{"formula": "Co1 Ti3", "sg": "Immm", "xc": "MEAM (force field)", "remark": "doubtful: it relaxed to a cell whose proportions differ from the given one's by over 8%", "average volume per atom [Å3/atom]": 15.0}
{"formula": "YAu2Ge2", "sg": "I4/mmm", "case": "at 6 GPa", "xc": "HSEsol", "D(E) averaged from about 0.2 eV below to about 0.2 eV above EF [states/eV per atom]": 0.165}
{"formula": "Si3CGe2", "sg": "I-4m2", "case": "-3.6% uniaxial strain along [110]", "xc": "DFT-r2SCAN", "lowest optical phonon frequency at Γ (imaginary shown as negative) [cm⁻¹]": 96.92}
{"formula": "Al1 Cu1 O8 W2", "sg": "C2/c", "xc": "HSEsol", "remark": "doubtful", "mh* (harmonic average over directions) [m0]": 3.344}
{"formula": "Al5As2Sb3", "sg": "R3m", "xc": "DFT-HSE06", "average volume per atom [Å3/atom]": 26.7}
{"formula": "Ca2 O6 Sb1 Y1", "sg": "R3", "xc": "DFT-r2SCAN", "remark": "without LO-TO splitting", "highest Γ-point phonon frequency [cm⁻¹]": 725}
{"formula": "roquesite (CuInS2)", "case": "-1.5% biaxial strain in the (001) plane", "xc": "HSEsol", "theoretical VBM–CBM gap [eV]": 1.09, "lab value": "unstrained CuInS2 (chalcopyrite, I-42d): band gap 1.53 eV (300 K)"}
{"formula": "In2 Ir3 Mg1 Ru3 Sn3", "sg": "Imm2", "xc": "DFT-HSE06", "D(E) averaged from about 0.4 eV below to about 0.4 eV above EF [states/eV per atom]": 0.149, "E_mix (ref. MgRuIrSn and InRuIrSn, both F-43m) [meV atom⁻¹]": -33.20}